[hybrid DFT (HSE06)] cubic boron nitride, C–vacancy defect pair (C(B)–V(B)), charge 0, spin 1, about Cs symmetry, nucleus: B with 4 N at 1.51 to 1.60 Å, 4.01 Å from the atom with the most spin, mean of 2 alike (remark: in a test radical the isotropic part was over 25% off the all-electron value): ¹¹B isotropic HFCC = -7.76 MHz, dipolar hyperfine coupling T of ¹¹B (A∥ = a_iso + 2T) = 1.43 MHz